First-principles data

* Ga₃In₂BP₆ [No. 25]: r2SCAN lowest zone-centre optic mode frequency (negative when imaginary) 52.25 cm⁻¹
* SiS₂ [No. 14]: LDA lowest zone-centre optic mode frequency (negative when imaginary) 81.57 cm⁻¹